First-principles data

BaAl2Te4 (Fddd, orthorhombic) by DFT-HSE06 => calculated min. direct gap 2.43 eV, bandgap calculated with spin–orbit coupling (SOC) 2.20 eV